Computed values

| Compound | Symmetry | Method | Mean Bader atomic volume of strontium [Å³] | Mean Bader atomic volume of nickel [Å³] | Mean Bader atomic volume of rhodium [Å³] | Mean Bader atomic volume of antimony [Å³] |
|---|---|---|---|---|---|---|
| Sr2NiRh3Sb4 | P-4m2 | r²SCAN | 18.7 | 16.6 | 22.3 | 24.6 |